| Crystal | System | Theory | Remark | Classical electron capture barrier at charge 0 from the configuration coordinate diagram [eV] | Marcus barrier for conduction-band electron capture by the 0 charge state [eV] |
|---|---|---|---|---|---|
| m-HfO₂ | N_O, O site in a shell of 4 Hf, mean radius 2.20 Å, charge states 0 and -1 with net moments of 1 μB and 0 μB respectively, the 0 state being metastable | DD-r2SCAN | one charge is never the lowest (negative U); such barriers missed their lab check, and real ones can be far lower | 1.97 | 2.17 |